Simulation summary

The reaction O-H* + SiCl4 → O-SiCl3* + HCl on amorphous SiO2 with 4.1 OH per 100 Å² of surface (1.45 nm² cell, gas at 10 Pa) was studied in transition-state theory on optB88-vdW//r2SCAN+rVV10 (remark: not checked against measurements; one patch of a glass that a learned potential made; the slab has a lower form), where its E_A (Arrhenius) for volatile product desorption at 250 °C equals 0.29 eV and its log10 k_des (k_des in s⁻¹) for the gaseous product at 250 °C equals 12.5. Within transition-state theory on ωB97M-V//r2SCAN+rVV10, the reaction NH2* + CF3C2H4SH → C3H4F3S* + NH3 on amorphous Si3N4 film surface with NH2 and NH site densities of 4.3 and 4.3 nm⁻², respectively (1.16 nm² cell, gas at 10 Pa) (remark: not checked against measurements; its edge-sharing tetrahedra may be unusually reactive; one patch of a glass that a learned potential made; the slab has a lower form) is found to have an E_A (Arrhenius) for volatile product desorption at 250 °C of 0.42 eV and a log10 k_des (k_des in s⁻¹) for the gaseous product at 250 °C of 10.7. Within transition-state theory on optB88-vdW//r2SCAN+rVV10, the reaction [C4H12NSi]* + Ru(tmm)(CO)3 → [C4H12NSi]Ru(tmm)(CO)2* + CO (Ru(tmm)(CO)3 = tricarbonyl(trimethylenemethane)ruthenium) at a full inhibitor layer of bis(dimethylamino)dimethylsilane (bound by SiMe2(NMe2)2 + H* → SiC4H12N* + C2H7N; 3.1 per nm²) on amorphous Ta2O5 with 4.7 OH per 100 Å² of surface (1.27 nm² cell, gas at 10 Pa) (remark: not checked against measurements; one patch of a glass that a learned potential made; the slab has a lower form; with estimated vibrations) is found to have an E_A (Arrhenius) for volatile product desorption at 250 °C of 0.28 eV and a log10 k_des (k_des in s⁻¹) for the gaseous product at 250 °C of 11.4. Within transition-state theory on r2SCAN+rVV10, the reaction [C5H7O2]* + Mo(cht)(CO)3 → [C5H7O2]Mo(cht)(CO)2* + CO (Mo(cht)(CO)3 = tricarbonyl(cycloheptatriene)molybdenum) at a full inhibitor layer of acetylacetone (enol) (bound by Hacac + OH* → C5H7O2* + H2O; 3.6 per nm²) on amorphous Al2O3 with 7.2 OH per 100 Å² of surface (1.11 nm² cell, gas at 10 Pa) (remark: not checked against measurements; one patch of a glass that a learned potential made; the separated products may be too high; the slab has a lower form; with estimated vibrations) is found to have an E_A (Arrhenius) for volatile product desorption at 250 °C of 0.48 eV, a log10 of the pre-exponential factor for product desorption in s⁻¹ at 250 °C of 14.4 and a log10 k_des (k_des in s⁻¹) for the gaseous product at 250 °C of 9.8.